DFT results

DFT (LDA) predicts that an ultrathin sheet of Ga6S2SeTe3 (remark: doubtful: it includes the strain energy of another functional's geometry) has an energy of mixing from Ga2TeSe and Ga2TeS as such sheets of -2.107 meV/atom.